Computed values

formula, symmetry, system, method, remark, log10 of the vacancies per host atom needed to trap half of the Br (100 °C), log10 of the vacancies per host atom needed to trap half of the Br (400 °C), log10 of the vacancies per host atom needed to trap half of the Br (800 °C)
IrSi, Pnma, bromine trapped by the silicon vacancy, PBEsol on rescaled r2SCAN geometries, "not checked against measurements; the lowest interstitial has a host atom off its site, which may take a high barrier to reach; the small cell strains the interstitial, raising its energy", -71.7, -39.7, -24.8
TiAl3, I4/mmm, "Br trapped at a vacancy of Al, the lowest of the inequivalent Al sites", PBEsol on rescaled r2SCAN geometries, not checked against measurements, -71.9, -39.7, -24.7